First-principles data

Task: estimate the r2SCAN + SOC result for NaCaBeF5 [No. 15].
Answer: spin splitting of the valence band 0.00 meV, α (VB spin splitting) 0.00 eV Å, conduction-electron spin splitting 0.00 meV and coefficient α of the linear-in-k spin splitting in the conduction band 0.00 eV Å

Q: What does r2SCAN + SOC give for Cu2ZrTeSe2 [No. 12]?
A: The spin splitting of the valence band is 0.00 meV, the α (VB spin splitting) is 0.00 eV Å, the conduction-electron spin splitting is 0.00 meV and the coefficient α of the linear-in-k spin splitting in the conduction band is 0.00 eV Å.

Task: estimate the r2SCAN + SOC result for Zn(HSeO3)2·4H2O [No. 15].
Answer: spin splitting of the valence band 0.00 meV, α (VB spin splitting) 0.00 eV Å, conduction-electron spin splitting 0.00 meV and coefficient α of the linear-in-k spin splitting in the conduction band 0.00 eV Å

Task: estimate the r2SCAN + SOC result for Cs2PbZn2Se4 [No. 12].
Answer: spin splitting of the valence band 0.00 meV, α (VB spin splitting) 0.00 eV Å, conduction-electron spin splitting 0.00 meV and coefficient α of the linear-in-k spin splitting in the conduction band 0.00 eV Å

Task: estimate the r2SCAN + SOC result for MgP2 [Cmce].
Answer: spin splitting of the valence band 0.00 meV, α (VB spin splitting) 0.00 eV Å, conduction-electron spin splitting 0.00 meV and coefficient α of the linear-in-k spin splitting in the conduction band 0.00 eV Å

Task: estimate the r2SCAN + SOC result for Ra3Sc2S6 [No. 139].
Answer: spin splitting of the valence band 0.00 meV, α (VB spin splitting) 0.00 eV Å, conduction-electron spin splitting 0.00 meV and coefficient α of the linear-in-k spin splitting in the conduction band 0.00 eV Å

Task: estimate the r2SCAN + SOC result for Rb2Ba2UO6 [No. 12].
Answer: spin splitting of the valence band 0.00 meV, α (VB spin splitting) 0.00 eV Å, conduction-electron spin splitting 0.00 meV and coefficient α of the linear-in-k spin splitting in the conduction band 0.00 eV Å

Task: estimate the r2SCAN + SOC result for C22H24N6O12Zn2 [P-1].
Answer: spin splitting of the valence band 0.00 meV, α (VB spin splitting) 0.00 eV Å, conduction-electron spin splitting 0.00 meV and coefficient α of the linear-in-k spin splitting in the conduction band 0.00 eV Å

Task: estimate the r2SCAN + SOC result for InSBr (indium thiobromide) [No. 156].
Answer: spin splitting of the valence band 32 meV, conduction-electron spin splitting 0.00 meV and coefficient α of the linear-in-k spin splitting in the conduction band 0.08 eV Å

Q: What does r2SCAN + SOC give for C4H7K3O12P2 [No. 2]?
A: The spin splitting of the valence band is 0.00 meV, the α (VB spin splitting) is 0.00 eV Å, the conduction-electron spin splitting is 0.00 meV and the coefficient α of the linear-in-k spin splitting in the conduction band is 0.00 eV Å.

Q: What does r2SCAN + SOC give for Na2Ag2ThS4 [No. 12]?
A: The spin splitting of the valence band is 0.00 meV, the α (VB spin splitting) is 0.00 eV Å, the conduction-electron spin splitting is 0.00 meV and the coefficient α of the linear-in-k spin splitting in the conduction band is 0.00 eV Å.

Task: estimate the r2SCAN + SOC result for RbHfSe2F [No. 11].
Answer: spin splitting of the valence band 0.00 meV, α (VB spin splitting) 0.00 eV Å, conduction-electron spin splitting 0.00 meV and coefficient α of the linear-in-k spin splitting in the conduction band 0.00 eV Å

Q: What does r2SCAN + SOC give for BaAgRhCl6 [P312]?
A: The spin splitting of the valence band is 12 meV and the conduction-electron spin splitting is 11 meV.

Q: What does r2SCAN + SOC give for C14H12F2N6O2S [No. 2]?
A: The spin splitting of the valence band is 0.00 meV, the α (VB spin splitting) is 0.00 eV Å, the conduction-electron spin splitting is 0.00 meV and the coefficient α of the linear-in-k spin splitting in the conduction band is 0.00 eV Å.

Task: estimate the r2SCAN + SOC result for Zr2Br3Cl3 [No. 189].
Answer: spin splitting of the valence band 0.00 meV and conduction-electron spin splitting 0.00 meV

Task: estimate the r2SCAN + SOC result for MgGeS3 [C2/m].
Answer: spin splitting of the valence band 0.00 meV, α (VB spin splitting) 0.00 eV Å, conduction-electron spin splitting 0.00 meV and coefficient α of the linear-in-k spin splitting in the conduction band 0.00 eV Å